| Crystal | Symmetry | System | Method | Remark | Hole mass (harmonic mean over directions) [m_e] |
|---|---|---|---|---|---|
| PbGe2Cl6 | C2/m | -1% uniaxial strain along [100] | r²SCAN | - | 2.529 |
| C5H13N3O3 | P-1 | -1% biaxial strain parallel to (001) | HSE06+D3(BJ) | doubtful | 7.657 |
| C4H6Cl10Ge4 | P-1 | - | mBJ | - | 2.946 |
| neon (Ne) | Fm-3m | P = 4 GPa | HSE06+D3 | doubtful | 3.719 |